compound & symmetry & case & functional & calculated band-gap energy [eV] & expt. \\
\hline
wurtzite CdS(11$\bar{2}$0) surface & - & 10.3 Å film & PBE & 1.79 & bulk CdS (P63mc): band gap 2.4 eV (bulk) \\
Lu$_{4}$O$_{3}$S$_{3}$ & Pm & - & r2SCAN & 2.55 & - \\
orthorhombic NaO$_{4}$Cl(001) surface & - & 14.2 Å film & PBEsol & 5.49 & - \\
NiIrRuSi$_{6}$ & Imm2 & - & PBE & 0.00 & - \\